When gaseous AlH(nPr) (name: hydrido(propyl)aluminium) is calculated with ωB97M-V//ωB97X-D3(BJ) (remark: not checked against measurements), the ionisation energy (vertical) is 7.02 eV, the EA_vert is 0.63 eV, the adiabatic EA is 1.05 eV and the vertical electron detachment energy of the anion is 1.30 eV.
When one CO molecule in hydrogenated a-SiCN containing 21 atom % H (Si46N32C26H28 supercell) is calculated with transition-state theory on r2SCAN on r2SCAN+rVV10 geometries (remark: not checked against measurements; the glass is a bond-switching model; for the intact gas, which may also react with the glass; may be too low, as a cell with no path isn't counted; uncertain by an order of magnitude or more; a real film may be far more permeable; in some cells the gas reacts beyond the saddle), the log10 P (P in mol m⁻¹ s⁻¹ Pa⁻¹, dilute gas, 25 °C, median of 3 cells) is -45.2, the log10 P (P in mol m⁻¹ s⁻¹ Pa⁻¹, dilute gas, 200 °C, median of 3 cells) is -34.4 and the log10 P (P in mol m⁻¹ s⁻¹ Pa⁻¹, dilute gas, 400 °C, median of 3 cells) is -28.9.
When the gas-phase reaction GeHF3 → GeF3 + H is calculated with ωB97M(2)//PBE0-D3(BJ), the bond dissociation enthalpy (BDE) at 298 K is 359.7 kJ mol⁻¹.
When a pair made of an aluminum-for-zinc substitution and a zinc monovacancy in InGaZnO4 (IGZO) [#10] (Ga and Zn ordered in rows, charge 0, spin 1/2, about C1 symmetry, nucleus: Ga with 5 O at 1.87 to 2.17 Å, 1.9 Å from the atom with the most spin) is calculated with PBEsol on HSE06 geometries (remark: this charge is never the stable one), the ⁶⁹Ga nuclear quadrupole coupling eQV_zz/h is -8.81 MHz and the Voronoi spin population of the atom is -0.006 electrons.
When a Ge atom (in ClGe; bonded to Cl, and to 3 Ru of the surface) of reacted GeCl4 (split into ClGe (on Ru) and 3 × Cl (on Ru)) on bare Ru(0001) (coverage 0.99 per nm²) is calculated with r2SCAN+rVV10 (remark: other products may be lower), the bonded Ge–Cl distance is 2.15 angstrom, the shortest Ge–Ru_surf bond distance is 2.43 angstrom, the Ge-Ru bond length to surface (max) is 2.46 angstrom and the vertical distance above the highest heavy atom of the adsorbate-free surface is 1.9 angstrom.
We ran non-spin-polarized r2SCAN+rVV10//rev-vdW-DF2 in VASP on the SiFI* → SiF* + I* step on a PtSi(011) slab (remark: the same calculation in rev-vdW-DF2 missed its lab check; these minima needn't be the lowest) and found that its forward energy barrier measured from the nearest reactant-side minimum along the reaction path is 0.070 eV and its reverse barrier from the local minimum just after the transition state is 0.666 eV.
When an interstitial aluminum atom in 2H-tungsten disulfide is calculated with DD-RSH-CAM, the minimum Al–S interatomic distance in charge state +2 is 2.42 angstrom.
We ran r2SCAN+rVV10 on N-adsorbed Cu(100) (θ = 11.8 N/nm², initially adsorbate-free surface) (1.01 nm² surface cell) (remark: the slab may be too thin) and found that its mean Bader charge of added N bonded to 5 Cu is -1.27 e and its average N–Cu bond length of added N bonded to 5 Cu is 1.838 angstrom.
We ran optB88-vdW//rev-vdW-DF2 on the reaction cyclo[CH2CHCHCHCHCH]* → C6H6* + H* on Mo(321) (remark: the same calculation in rev-vdW-DF2 missed its lab check) and found that its activation energy (Ea) relative to the adsorbed reactant state is 0.26 eV.
We ran ωB97M-V//r2SCAN+rVV10 on the reaction O-H* + Ti(OiPr)4 → O-Ti(OiPr)3* + iPrOH (first ligand exchange) on amorphous HfO2 with 6.7 OH per nm² (1.19 nm² cell) (remark: r2SCAN+rVV10 missed its lab check on barriers; one patch of a glass that a learned potential made) and found that its overall activation energy, largest rise from any state to a later one, with desorption included is 1.66 eV.
When the polar dissociation of an isolated FeI(CO)4 molecule to FeI(CO)3⁻ and CO⁺ by electron impact is calculated with ωB97M-V//ωB97X-D3(BJ) (remark: not checked against measurements; the double hybrid and the other functionals disagree; a ground state's spin is unsure), the 0 K thermochemical threshold energy is 12.57 eV.
We ran ωB97M-V/SMD//B3LYP-D4 on the aqueous cleavage of the Ga-O bond of Ga(OH)2(H2O)-OZn(OH)(H2O)2 (a cluster model of an oxide of In, Ga, Zn or Sn, such as IGZO or ITO) by HF2⁻ (3 additional explicit waters, etchant concentration 1 mol/L, via initial coordination of the entering group to the metal) (remark: this method missed its lab check; the metal has fewer neighbors than in many solids, so may react far more easily than its film; the metal may hold too few waters; ωB97M-V's barriers on metals are below measured ones; forms with a further bridge, which can be much lower, were left out) and found that its ΔG‡ at 25 °C (maximum rise in G from the reactants or any prior on- or off-path minimum) is 28.2 kJ mol⁻¹ and its log10 of the pseudo-first-order Eyring rate constant per bond in s⁻¹ at 25 °C and 1 mol/L etchant is 7.9.